Al-site Sb (Sb_Al) in α-Al2O3 (charge +1, spin 1/2, about C3 symmetry, nucleus: Al with 6 O at 1.84 to 1.98 Å, 3.25 Å from the atom with the most spin, mean of 3 alike) was studied in DD-PBE0 on HSE06 geometries (remark: this charge is never the stable one; the isotropic part lacks core polarization), where its isotropic ²⁷Al hyperfine coupling a equals -3.59 MHz and its axial ²⁷Al hyperfine coupling b (A∥ = a + 2b) equals 0.46 MHz.